With HSE06 on r²SCAN geometries, we obtain for a Zn atom (bonded to 5 O; 3.32 Å from the defect) at interstitial H (charge -1; as a hydroxyl; nearest metals Ga at 2.5 Å, In at 2.7 Å, In at 2.8 Å, In at 3.2 Å and Ga at 3.2 Å) in amorphous In-Ga-Zn-O (In:Ga:Zn = 1:4:1) (remark: such values missed their lab check; a learned potential made the glass; metals trap two of the electrons, and in HSE06 such forms are almost never as stable as charge +1) a ⁶⁷Zn quadrupolar coupling constant C_Q of -13.2 MHz.
With r2SCAN, we obtain for a Zn atom (neighbours O at 1.95, 2.00 and 2.32 Å; H at 1.56 Å; nearest metal Zn at 2.77 Å; 1.56 Å from the defect) at an O vacancy holding one H (charge -1; as H on metal; the missing O was bonded to 1 Ga and 2 Zn; nearest metals Zn at 1.5 Å, Ga at 1.6 Å, Zn at 1.9 Å, Ga at 3.2 Å and Zn at 3.2 Å) in amorphous gallium zinc oxide with an atomic Ga:Zn ratio of 1:2 (remark: such values missed their lab check; a learned potential made the glass; metals trap two of the electrons, and in HSE06 such forms are almost never as stable as charge +1; the sign means little, as η is near 1) a ⁶⁷Zn quadrupolar coupling constant C_Q of 35.5 MHz and an electric field gradient asymmetry parameter of 0.98.
With LAK on r²SCAN geometries, we obtain for a Zn atom (bonded to 5 O; 3.81 Å from the defect) at an O vacancy holding one H (charge +1; as H on metal; the missing O was bonded to 1 In, 1 Ga and 1 Zn; nearest metals Zn at 1.9 Å, In at 2.2 Å, In at 3.0 Å, Zn at 3.1 Å and Zn at 3.1 Å) in amorphous In-Ga-Zn oxide (In:Ga:Zn = 2:1:3) (remark: such values missed their lab check; a learned potential made the glass; includes a lasting rearrangement of the glass) a ⁶⁷Zn quadrupolar coupling constant C_Q of -11.5 MHz.
With LAK on r²SCAN geometries, we obtain for a Zn atom (neighbours O at 1.92, 1.96, 2.04 and 2.04 Å; nearest metal Ga at 2.89 Å; 2.39 Å from the defect) at an O vacancy (charge +2; the missing O was bonded to 2 In, 1 Ga and 1 Zn; nearest metals Ga at 2.1 Å, Zn at 2.4 Å, In at 2.4 Å, In at 2.7 Å and Ga at 3.0 Å) in amorphous In-Ga-Zn oxide (In:Ga:Zn = 2:1:2) (remark: such values missed their lab check; a learned potential made the glass; includes a lasting rearrangement of the glass) a ⁶⁷Zn quadrupolar coupling constant C_Q of 26.3 MHz and an electric field gradient asymmetry parameter of 0.61.
With LAK on r²SCAN geometries, we obtain for a Zn atom (bonded to 5 O; to 4 O without the defect; 2.39 Å from the defect) at interstitial H (charge +1; as a hydroxyl; nearest metals Zn at 2.4 Å, In at 2.5 Å, Zn at 2.5 Å, Ga at 2.6 Å and Zn at 2.7 Å) in amorphous In-Ga-Zn-O (In:Ga:Zn = 3:2:1) (remark: such values missed their lab check; a learned potential made the glass) a ⁶⁷Zn quadrupolar coupling constant C_Q of 17.7 MHz.
Calculations on a Zn atom (bonded to 4 O at 1.92 to 1.98 Å) in amorphous indium zinc oxide with an atomic In:Zn ratio of 1:5 (undefected host, quenched structure no. 4) with r2SCAN (remark: such values missed their lab check; a learned potential made the glass; the sign means little, as η is near 1) yield a ⁶⁷Zn quadrupolar coupling constant C_Q of 20.6 MHz and an electric field gradient asymmetry parameter of 0.90.
Calculations on a Zn atom (bonded to 4 O at 1.90 to 2.04 Å) in amorphous gallium zinc oxide with an atomic Ga:Zn ratio of 1:1 (undefected host, quenched structure no. 4) with r2SCAN (remark: such values missed their lab check; a learned potential made the glass) yield a ⁶⁷Zn quadrupolar coupling constant C_Q of 23.4 MHz and an electric field gradient asymmetry parameter of 0.51.
With HSE06 on r²SCAN geometries, we obtain for a Zn atom (bonded to 4 O; 3.65 Å from the defect) at an O vacancy (charge +2; the missing O was bonded to 2 In and 1 Ga; nearest metals In at 1.4 Å, In at 2.5 Å, Zn at 2.9 Å, Ga at 3.0 Å and Zn at 3.3 Å) in amorphous In-Ga-Zn-O (In:Ga:Zn = 5:1:3) (remark: such values missed their lab check; a learned potential made the glass; includes a lasting rearrangement of the glass) a ⁶⁷Zn quadrupolar coupling constant C_Q of 24.1 MHz.